DFT results

Compound & System & Method & d(F–C) at the defect [Å] & d(Be–F) at the defect [Å] \\
\hline
4H-silicon carbide & pair made of a Be-on-Si substitution and F in an interstitial position (Be_Si–F_i), 4H, q = 0, Cs symmetry & RPBE at r2SCAN's lattice & 1.508 & 1.538 \\